Computed values

rev-vdW-DF2 gives the reaction RuCp2(g) → Ru(s) + 5 C2H2(g) (remark: this method missed its lab check, putting depositions too far uphill) an E_elec(products) − E_elec(reactants) of 10.55 eV, a reaction Gibbs energy at 200 °C with all gaseous species at partial pressures of 1 bar of 6.73 eV, a reaction Gibbs energy at 300 °C with all gaseous species at partial pressures of 1 bar of 6.02 eV and a reaction Gibbs energy at 400 °C with all gaseous species at partial pressures of 1 bar of 5.30 eV.
HSE06 on r2SCAN+rVV10 geometries gives NaCl-type AlN with Sc substituting 29.2% of the cations (zero stress, one Al34Sc14N48 special quasirandom structure (SQS)) (remark: the same calculation in r2SCAN+rVV10 missed its lab check) a total energy difference with respect to the wurtzite phase of 132.7 meV per formula unit.
transition-state theory on ωB97M-V//r2SCAN+rVV10 predicts that the reaction OH* + PhSH → SPh* + H2O (PhSH = benzenethiol) on amorphous Al2O3 with 7.2 OH/nm² (1.11 nm² slab cell, gas phase at 10 Pa) (remark: r2SCAN+rVV10 missed its lab check on sticking probabilities; a lower path may exist; one patch of a glass that a learned potential made; the slab has a lower form) has a log10 of the net rate per site in s⁻¹ at 150 °C, ignoring competing reactions of -0.2, a log10 of the net rate per site in s⁻¹ at 250 °C, ignoring competing reactions of -0.6, a log10 of the net rate per site in s⁻¹ at 350 °C, ignoring competing reactions of -0.8 and a log10 of the net rate per site in s⁻¹ at 450 °C, ignoring competing reactions of -1.0.
r²SCAN gives an In atom inserted into amorphous SiOCN containing 11% H (ensemble mean over amorphous models, lowest-energy site in each) (remark: not checked against measurements; the glass is a bond-switching model; charge or spin leaves the guest in some cells; inside a band) a (3+/2+) thermodynamic transition level above the valence band edge of -0.93 eV and a (2+/+) thermodynamic transition level above the valence band edge of -0.49 eV.
r2SCAN+rVV10 gives a Cl atom (in C10H9ClHf; bonded to Hf, and to 2 W of the surface) of reacted HfCp2Cl2 (split into C10H9ClHf (on W), H (on W) and Cl (on W)) on bare W(110) slab (surface concentration Γ = 0.88 nm⁻²) (remark: other products may be lower) a r(Cl-Hf) of 2.62 Å, a distance from Cl to the nearest surface W atom of 2.63 Å, a d_max(Cl–W_surf) of 2.69 Å and a height above the topmost non-hydrogen atom of the adsorbate-free surface of 2.3 Å.
r²SCAN predicts that an In atom (bonded to 5 O and 1 H; to 5 O without the defect; 2.39 Å from the defect) at interstitial H (charge -1; as H on metal; nearest metals Zn at 1.7 Å, Zn at 1.8 Å, In at 2.4 Å, In at 3.2 Å and Ga at 3.2 Å) in amorphous In-Ga-Zn oxide (In:Ga:Zn = 4:2:3) (remark: such values missed their lab check, which had only other elements; a learned potential made the glass; usually not the lowest form at this charge; includes a lasting rearrangement of the glass) has a ¹¹⁵In nuclear quadrupole coupling constant (C_Q) of -116 MHz and a η (EFG) of 0.66.
r²SCAN predicts that an extra Cu atom in amorphous Zr2Al2O7 (charge 0, mean over cells' lowest sites) (remark: a learned potential made the glass; charge or spin leaves the guest in some cells) has a Bader partial charge of copper of 0.52 e and a net spin moment of 1 Bohr magnetons.
B2GP-PLYP-D3(BJ)//ωB97X-D3(BJ) predicts that the gas-phase dissociative ionization e⁻ + AlCl(NHMe) → Al(NHMe) + Cl⁺ + 2 e⁻ (remark: not checked against measurements) has a thermodynamic threshold energy at 0 K of 16.24 eV.
optB88-vdW//rev-vdW-DF2 gives the reaction SiCl* → Cl* + Si* on Si/Ti-terminated C54-TiSi2(131) (axes a < b < c) (remark: not checked against measurements) a reaction energy E_rxn, non-interacting separate adsorbates of -1.07 eV.
r²SCAN predicts that an In atom (with a share of the trapped electrons; neighbours O at 2.07, 2.17, 2.21 and 2.23 Å; nearest metal Zn at 3.04 Å; 1.83 Å from the defect) at an O vacancy holding one H (charge -1; as H on metal; the missing O was bonded to 1 Ga and 2 Zn; nearest metals In at 1.6 Å, In at 1.8 Å, Zn at 1.9 Å, Zn at 3.5 Å and In at 3.6 Å) in amorphous In-Ga-Zn oxide (In:Ga:Zn = 5:1:3) (remark: a learned potential made the glass; it may ionize in a larger cell; metals trap two of the electrons, and in HSE06 such forms are almost never as stable as charge +1) has a defect-induced increase in the s-electron population of the atom's sphere of 0.05.
transition-state theory on r2SCAN+rVV10 gives the reaction [C5H9O2]* + Ru(tmm)(CO)3 → [C5H9O2]Ru(tmm)(CO)2* + CO (Ru(tmm)(CO)3 = tricarbonyl(trimethylenemethane)ruthenium) at a full inhibitor layer of pivalic acid (bound by tBuCOOH + OH* → C5H9O2* + H2O; 2.8 per nm²), less one molecule per cell, on amorphous SiO2 with 4.1 OH/nm² (1.45 nm² slab cell, gas phase at 10 Pa) (remark: not checked against measurements; an unconfirmed saddle; one patch of a glass that a learned potential made; the slab has a lower form; with estimated vibrations) a log10 of the net rate per site in s⁻¹ at 150 °C, ignoring competing reactions of -14.5, a log10 of the net rate per site in s⁻¹ at 250 °C, ignoring competing reactions of -11.9 and a log10 of the net rate per site in s⁻¹ at 350 °C, ignoring competing reactions of -10.1.
r²SCAN predicts that a Zn atom (bonded to 4 O; 3.83 Å from the defect) at an O vacancy holding one H (charge +1; as H on metal; the missing O was bonded to 1 Ga and 3 Zn; nearest metals Zn at 1.7 Å, Zn at 1.9 Å, Zn at 2.2 Å, Ga at 2.9 Å and Zn at 2.9 Å) in amorphous In-Ga-Zn-O (In:Ga:Zn = 1:3:6) (remark: not checked against measurements; a learned potential made the glass; without the cell's charged background, about 0.2 eV higher per unit of positive charge; with the core hole its sign may differ) has an initial-state Zn 1s binding energy relative to the average for zinc in the defect-free film of 0.08 eV and a defect-induced initial-state shift in the Zn 1s binding energy of the same atom of -0.08 eV.